ZnTe, Ge_Zn center, neutral, 1e20 defects/cm³ | HSE06 (partly with r2SCAN force constants) + T-matrix and Boltzmann transport (remark: the same calculation in r2SCAN missed its lab check; from a small supercell, whose images affect the defect strongly) | loss of lattice thermal conductivity (LTC) at room temperature 59 % | extra thermal resistivity at room temperature 81 m K/kW
GaAs, Ta_Ga center, charge +1, 1 unpaired electron, no free-carrier scattering, 1e20 defects/cm³ | HSE06 (partly with r2SCAN force constants) + T-matrix and Boltzmann transport (remark: the same calculation in r2SCAN missed its lab check on dopants that give free carriers; the defect's scattering is probably a little low; leaves out scattering by the defect's spin or reorientation; from a small supercell, whose images affect the defect strongly; rough, as its distortion may be an artifact of one k-point; the force constants are rough) | loss of lattice thermal conductivity (LTC) at room temperature 52 % | extra thermal resistivity at room temperature 23 m K/kW
alpha-Al2O3 (space group R-3c), Se on O's site, charge +4, Se relaxed off the site, like an interstitial beside a vacancy, no free-carrier scattering, 1e20 defects/cm³, averaged over directions | r2SCAN + T-matrix and Boltzmann transport (remark: this method missed its lab check on dopants that give free carriers; the defect's scattering is probably a little low) | loss of lattice thermal conductivity (LTC) at room temperature 42 % | extra thermal resistivity at room temperature 18 m K/kW
InP, Niᵢ center, charge +1, 1 unpaired electron, no free-carrier scattering, 1e20 defects/cm³ | PBEsol (partly with r2SCAN force constants) + T-matrix and Boltzmann transport (remark: the same calculation in r2SCAN missed its lab check on dopants that give free carriers; the defect's scattering is probably a little low; leaves out scattering by the defect's spin or reorientation; from a small supercell, whose images affect the defect strongly; sensitive to a small gap between the defect's levels) | loss of lattice thermal conductivity (LTC) at room temperature 61 % | extra thermal resistivity at room temperature 30 m K/kW
cubic In₂O₃, Bi_In center, C2-symmetric In site, charge +2, no free-carrier scattering, 1e20 defects/cm³ | r2SCAN + T-matrix and Boltzmann transport (remark: this method missed its lab check on dopants that give free carriers; the defect's scattering is probably a little low) | loss of lattice thermal conductivity (LTC) at room temperature 8.7 % | extra thermal resistivity at room temperature 7.1 m K/kW
ZnInGaO4 (space group R3m), W on In's site, ordered model, charge +2, 1 unpaired electron, no free-carrier scattering, 1e20 defects/cm³, averaged over directions | HSE06 (partly with r2SCAN force constants) + T-matrix and Boltzmann transport (remark: the same calculation in r2SCAN missed its lab check on dopants that give free carriers; the defect's scattering is probably a little low; leaves out scattering by the defect's spin or reorientation; the change in the bonds probably reaches beyond the atoms calculated; the real, disordered material conducts heat much less well; probably a little high, from the phonon mesh) | loss of lattice thermal conductivity (LTC) at room temperature 22 % | extra thermal resistivity at room temperature 12 m K/kW
4H-SiC, Clᵢ center, 4H polytype, charge +1, no free-carrier scattering, 1e20 defects/cm³, averaged over directions | r2SCAN + T-matrix and Boltzmann transport (remark: this method missed its lab check on dopants that give free carriers; the defect's scattering is probably a little low) | loss of lattice thermal conductivity (LTC) at room temperature 51 % | extra thermal resistivity at room temperature 2.4 m K/kW